DFT results

monoclinic zirconia, complex formed by a substitutional Sc impurity at the Zr site and a substitutional Cl impurity at the O site, charge +1, spin 1/2, on the O site with 3 Zr at a mean 2.09 Å, about C1 symmetry, nucleus: Zr with 7 O at 2.06 to 2.26 Å, 2.26 Å from the atom with the most spin by r²SCAN on HSE06 geometries (remark: this charge is never the stable one; the isotropic part is numerically unsure by about 3 MHz; the isotropic part lacks core polarization; in a test radical the isotropic part was over 25% off the all-electron value) → a_iso(⁹¹Zr) 7.16 MHz